When an O atom (bonded to 1 In, 1 Ga and 1 Zn; to 1 In, 1 Ga and 2 Zn without the defect; 3.60 Å from the defect) at an O vacancy (charge +2; the missing O was bonded to 1 Ga and 3 Zn; nearest metals Zn at 1.7 Å, Zn at 2.4 Å, Ga at 2.4 Å, Zn at 3.0 Å and Ga at 3.3 Å) in a-InGaZnO (In:Ga:Zn = 1:1:2) is calculated with LAK on r2SCAN geometries (remark: such values missed their lab check; a learned potential made the glass; includes a lasting rearrangement of the glass), the nuclear quadrupole coupling constant C_Q of ¹⁷O is 5.29 MHz.
We ran DFT-r2SCAN on an extra Rh atom in amorphous SiOₓ with x = 1.75 (ensemble mean over amorphous models, lowest-energy site in each) (remark: not checked against measurements; the glass is a bond-switching model) and found that its (0/+) thermodynamic transition level above the valence band edge is 2.15 eV and its (−/0) thermodynamic transition level above the valence band edge is 2.77 eV.